formula; space group; theory; result; experiment
NaCu2GeO4; I-42m; r²SCAN; bulk modulus K 106 GPa; -
CsCuCl3; I4/mmm; r2SCAN+rVV10; total magnetic moment per atom 0.0 μB/atom; -
BaCu3InS4; Ama2; r²SCAN; total magnetic moment per atom 0.0 μB/atom; -
SrPdS2; Cmcm; r2SCAN+rVV10; "density 4.66 g/cm^3; E_coh 4.51 eV per atom"; -
PbSnS2; R-3m; HSEsol; calculated bandgap 0.0 eV; PbSnS2 (Pnma): optical gap 1.05 eV
BiTh2ON; P4_2/mmc; r2SCANh; total magnetic moment per atom 0.0 μB/atom; -
Mo2Ir; Cmcm; r2SCAN+rVV10; volume 15 Å³/atom; -
K2Li3InS4; P4_2/mcm; PBE; ΔH_f -1.2 eV per atom; -